DFT results

TaW3S5Se3 [Pm], neutral vacant S site (VS) (site 2 of 5), 24-site supercell
functional: r2SCAN+D3(BJ)-ATM
DOS within ~0.4 eV of E_F: 0.262 states/eV per atom

MgZnO2 [P4/nmm], (100) surface, 6.0 Å film
functional: HISS
remark: doubtful: it includes the strain energy of another functional's geometry
surface energy: 2.0 J m⁻²

Ba4ScPb3O12 [Im-3m], In atom occupying a Pb lattice site (InPb), on 1 of 6 sublattice sites
functional: r2SCAN
lattice parameter a: 8.515 Å
avg. dopant–NN distance (6 neighbors): 2.138 Å
relative change in volume per atom: -0.486 %

ordered Hf2Se0.5S0.5 [P-6m2], neutral vacant S site (VS), 24-site supercell
functional: MVS
DOS within ~0.4 eV of E_F: 0.464 states/eV per atom

SnSi2Ge3 [Pmm2], neutral Ge on the Sn site (GeSn) (site 1 of 2), 24-site supercell
functional: HSEsol
calculated maximum bandgap in the neighbourhood of the Fermi energy: 0.488 eV
calculated energy separation between the highest filled and lowest empty states: 0.488 eV

SrCa2Zn3 [P4/mmm], (101) surface, 10.5 Å film
functional: PBEsol
DOS within ~0.2 eV of E_F: 0.585 states/eV per atom

chalcopyrite AgAlSe2 [I-42d]
functional: r2SCAN
heat of formation: -0.7 eV/atom

ordered YIn0.5Al0.5N2 [Pm], Pb atom occupying an Al lattice site (PbAl), on 1 of 4 sublattice sites
functional: PBEsol
energy of substitution: 3.4 eV

Ru4Co4Au [I4/mmm]
functional: PBEsol
calculated band gap: 0.0 eV

AlIn2GaTeSeS2 [Pm]
functional: PBEsol
harmonic mean of the directional hole effective masses: 0.533 m_0
arithmetic mean of the Voigt and Reuss shear moduli: 20.64 GPa
modulus of elasticity (Hill average): 50.50 GPa
ω_max(Γ) of the simulation cell: 369.1 cm⁻¹
Poisson's ratio (Hill): 0.223
aggregate compressional wave velocity V_P: 3.359 km/s

PdAuCuSn2 [P3m1], (11-20) surface plane, 6.6-Å-thick slab
functional: AM05
work function Φ: 4.3 eV

LuNi4Cd [F-43m]
functional: PBEsol
DOS within ~0.4 eV of E_F: 0.861 states/eV per atom